First-principles data

Ti4C3 (space group R3m) / BEEF-vdW / DOS within ~0.2 eV of E_F: 0.539 states/eV per atom
Fe4HfSi3 (space group P4/mmm), -3% biaxial strain in the (001) plane, other dimensions held / MACE-MPA-0 (machine-learned potential) / strain energy: 42.05 meV/atom / mean in-plane normal stress in the tension-positive convention: -21.53 GPa
Ga3P2As (space group P3m1) / PBEsol on HSE06 bands+SOC / 300 K hole mobility μ_p, avg. over crystal directions: 451.2 cm²/Vs / basal-plane hole mobility at 300 K: 616.0 cm²/Vs / hole mobility along the c axis at 300 K: 121.4 cm²/Vs / average hole mobility in the strained plane at 300 K: 616.0 cm²/Vs / hole drift mobility perpendicular to the plane of strain (T = 300 K): 121.4 cm²/Vs
TaV2Ir3Rh3Zn3 (space group Imm2) / DFT-r2SCAN / V/N: 13.9 Å^3/atom